Calculated properties

| compound | space group | method | formation energy from the elements [eV atom⁻¹] |
|---|---|---|---|
| cubic ordered ScTe0.75Se0.25 | Fm-3m | r2SCAN | -1.36 |
| orthorhombic SrMg2O3 | Immm | HSE06 | -2.76 |